Simulation summary

At the r2SCAN level, CaSiN (space group P-3m1) shows a V/N of 17 Å³ per atom.

According to r2SCAN, the Mg-Ag compound Mg$_{5}$Ag$_{3}$ (space group I4/mcm, tetragonal) has a V/N of 19 Å³ per atom.

At the r2SCAN level, the Mo-Ru-Al compound MoRu$_{4}$Al$_{3}$ (space group P4/mmm, tetragonal) shows a V/N of 14 Å³ per atom.

At the r2SCAN+U level, CaGeVO$_{4}$ (space group Pnma, orthorhombic) shows a V/N of 13 Å³ per atom.

According to r2SCAN, Sc$_{2}$Hf$_{3}$N$_{4}$ (scandium hafnium nitride) (space group R$\bar{3}$m, rhombohedral) has a V/N of 13 Å³ per atom.

According to r2SCAN+rVV10, CsTaN$_{2}$ (cesium tantalum nitride) (space group I$\bar{4}$2d, tetragonal) has a V/N of 21 Å³ per atom.

According to r2SCAN, Ra$_{2}$HoTaO$_{6}$ (radium holmium tantalum oxide) (space group Fm$\bar{3}$m, cubic) has a V/N of 15 Å³ per atom.

According to r2SCAN, the Y-Rh-In compound YRhIn$_{2}$ (space group Cmcm, orthorhombic) has a V/N of 22 Å³ per atom.

According to r2SCAN+rVV10, MgZr(BO$_{3}$)$_{2}$ (space group R$\bar{3}$, rhombohedral) has a V/N of 10 Å³ per atom.

According to r2SCAN, Sc5HfRh6 (space group Cmmm) has a V/N of 17 Å³ per atom.

According to r2SCANh, Ti$_{15}$ThSr$_{8}$Ba$_{8}$O$_{48}$ (space group Imm2, orthorhombic) has a V/N of 13 Å³ per atom.

According to r2SCANh, Y$_{12}$Bi$_{3}$PaO$_{28}$ (yttrium bismuth protactinium oxide) (space group C2/m, monoclinic) has a V/N of 14 Å³ per atom.